crystal	system	theory	remark	result
titanium replacing one molybdenum atom 2.3 Å below the tetragonal MoSi2(110) surface terminated by molybdenum and silicon	-	RPBE on rescaled rev-vdW-DF2 geometries	the same calculation in rev-vdW-DF2 missed its lab check on pure metals	substitution energy E_sub (Ti on the Mo site, elemental solid reference states) 0.30 eV; E_seg (vs. equivalent site 4.6 Å deep, negative when this site is preferred) -0.07 eV
Mg in place of one Si atom in the top plane of the Si/Ti-terminated TiSi(210) surface	axes b < c < a	r²SCAN+rVV10 on rescaled rev-vdW-DF2 geometries	the same calculation in rev-vdW-DF2 missed its lab check on pure metals	substitution energy E_sub (Mg on the Si site, elemental solid reference states) 2.22 eV; E_seg (vs. equivalent site 5.0 Å deep, negative when this site is preferred) -0.57 eV
single Pd-for-Rh substitution 0.8 Å deep in Si-terminated RhSi(011) (MnP prototype)	crystal axes b, a, c in order of increasing length	RPBE on rescaled rev-vdW-DF2 geometries	the same calculation in rev-vdW-DF2 missed its lab check on pure metals	substitution energy E_sub (Pd on the Rh site, elemental solid reference states) 0.22 eV; E_seg (vs. equivalent site 3.3 Å deep, negative when this site is preferred) -0.21 eV
Hf substituting for Ru in amorphous Ru72B28	mean value over the sites sampled	RPBE on r²SCAN geometries	not checked against measurements; a learned potential made the glass	E_sub (vs. bulk Hf and bulk Ru) -1.15 eV
Si/Ti-terminated C54-TiSi2(131) with one Ti atom at 0.6 Å depth replaced by Mo	unit cell with a < b < c	rev-vdW-DF2	this method missed its lab check on pure metals	substitution energy E_sub (Mo on the Ti site, elemental solid reference states) 0.16 eV; E_seg (vs. equivalent site 4.6 Å deep, negative when this site is preferred) -0.06 eV
Mg substituting for one Al atom in the outermost atomic layer of Al-terminated NiAl(100)	-	r²SCAN+rVV10 on rescaled rev-vdW-DF2 geometries	the same calculation in rev-vdW-DF2 missed its lab check on pure metals; the clean slab may be magnetic	substitution energy E_sub (Mg on the Al site, elemental solid reference states) -0.30 eV
ε-TaN(10-11), N-terminated, with one N at 4.8 Å depth replaced by Sb	-	BEEF-vdW on rescaled rev-vdW-DF2 geometries	the same calculation in rev-vdW-DF2 missed its lab check on pure metals	E_f(Sb_N), Sb reference SbH3(g) − 3/2 H2, removed N to NH3(g) − 3/2 H2 8.26 eV
Pd_Ir in IrSi(011) (Si-terminated, site depth 3.5 Å)	crystal axes b, a, c in order of increasing length	r²SCAN+rVV10 on rescaled rev-vdW-DF2 geometries	the same calculation in rev-vdW-DF2 missed its lab check on pure metals	substitution energy E_sub (Pd on the Ir site, elemental solid reference states) -0.04 eV